First-principles data

orthorhombic SnSi2CGe2 (space group #44), +0.8% uniaxial deformation along [010] by MS2 -> theoretical direct band gap 0.688 eV
tetragonal tungsten selenide WSe3 (space group #130) by DFT-PBEsol -> theoretical direct band gap 0.451 eV
cubic NaTaO3 (space group #221), +2% (001) biaxial strain by GW (G0W0 from PBE) -> theoretical direct band gap 4.243 eV; vs experimental value: unstrained NaTaO3 (orthorhombic, Pnma): band gap 4.1 eV (direct)
indium selenide InSe, two-dimensional (2D) nanosheet by DFT-HSE06 -> theoretical direct band gap 2.887 eV